PBEsol run on In5AlP6 in P-4m2, at a pressure of 1.5 GPa (remark: without LO-TO splitting) finished: top zone-centre optical mode = 413 1/cm
rev-vdW-DF2 run on WTaSTe3 in P3m1, at a pressure of 4 GPa finished: cell length a = 3.409 Å, cell length c = 13.23 Å, ρ = 9.725 g/cm³, nearest-neighbor distance averaged over all atoms = 2.655 Å, shortest center-to-vertex distance in the S coordination polyhedron = 2.442 Å, maximum distance from S to its first-shell neighbors = 2.442 Å